{"formula": "Ga dangling bond with two Sb and one O back-bond near the Al2O3/Ga-terminated GaSb(001) interface", "case": "0.2 Å into the GaSb from interface 1, the upper cation-terminated (001) face of GaSb against Al2O3, total charge 0, reaction: Ga• + H2 → Ga-H + H", "xc": "r²SCAN+rVV10", "remark": "one path at one site in one model; the released atom ends up bonded, not free; not checked against measurements", "forward barrier [eV]": 1.24}
{"formula": "•Si≡O_3 centre near the Si(001)/SiO2 interface (model 3)", "case": "3.6 Å into the amorphous SiO2 from interface 2, total charge 0, reaction: Si• + HF → Si-F + H", "xc": "HSE06", "remark": "one path at one site in one model; the released atom ends up bonded, not free; more than one step, with one saddle converged; not checked against measurements", "forward barrier [eV]": 1.10}